Co3Rh (C2/m), no spin; r2SCAN; density: 10.52 g/cm³; cohesive energy: 4.44 eV/atom; states at Fermi level: 2.576 per eV per atom
Zn₂₆PbTe₂₇ (F4̄3m); r²SCAN+rVV10; density: 5.74 g/cm³; energy above competing phases: 29 meV/atom; cohesive energy: 2.62 eV/atom
TlBa2F7 (R-3); r2SCAN; density: 6.01 g/cm³; energy above competing phases: 38 meV/atom; cohesive energy: 4.57 eV/atom
CaAs₂O₄ (P4₂/mbc); r2SCAN; density: 3.49 g/cm³; energy above competing phases: 89 meV/atom; cohesive energy: 4.60 eV/atom
Al₅AgS₈ (Pmma); r²SCAN+rVV10; density: 3.23 g/cm³; energy above competing phases: -6 meV/atom; cohesive energy: 4.48 eV/atom [experiment: Ag0.5Al2.5S4 (alloy, spinel, Fd-3m): density = 3.26 g/cm³ (X-ray density)]
BeZn₃Te₄ (Cmcm); r²SCAN+rVV10; density: 5.32 g/cm³; energy above competing phases: 74 meV/atom; cohesive energy: 2.81 eV/atom
SrSi₄O₉ (P6̄c2); r2SCAN; density: 3.43 g/cm³; energy above competing phases: 33 meV/atom; cohesive energy: 6.34 eV/atom
MgTc2O8 (P-3m1); r2SCAN; density: 3.25 g/cm³; energy above competing phases: -150 meV/atom; cohesive energy: 5.18 eV/atom
Ta₂Hf₄Sc₂C₇ (R3̄m); r2SCAN; density: 10.69 g/cm³; energy above competing phases: 2 meV/atom; cohesive energy: 7.78 eV/atom; states at Fermi level: 0.20 per eV per atom
L21 InAg₂La; r2SCAN; density: 8.35 g/cm³; energy above competing phases: 15 meV/atom; cohesive energy: 3.42 eV/atom; states at Fermi level: 0.36 per eV per atom
Zr₆Ba₂N₉ (P3̄1m); r2SCAN; density: 6.14 g/cm³; energy above competing phases: 3 meV/atom; cohesive energy: 6.48 eV/atom; states at Fermi level: 0.12 per eV per atom
Zr3NiSb7 (Pnma); r2SCAN; density: 7.82 g/cm³; energy above competing phases: 14 meV/atom; cohesive energy: 4.15 eV/atom; states at Fermi level: 0.27 per eV per atom
W2As3 (C2/m); r2SCAN; density: 11.09 g/cm³; energy above competing phases: 63 meV/atom; cohesive energy: 4.94 eV/atom; states at Fermi level: 0.25 per eV per atom
TiGe4Te5 (Cm); r²SCAN+D4; density: 5.91 g/cm³; energy above competing phases: 157 meV/atom
Y₂C₃Te (C2/m); r²SCAN+rVV10; density: 4.90 g/cm³; energy above competing phases: 138 meV/atom; cohesive energy: 6.39 eV/atom
NaV2O5 (Pmmn); r2SCAN; density: 3.50 g/cm³; energy above competing phases: -17 meV/atom; cohesive energy: 5.65 eV/atom [experiment: NaV2O5 (α', Pmn21): density = 3.47 g/cm³ (X-ray density from lattice constants)]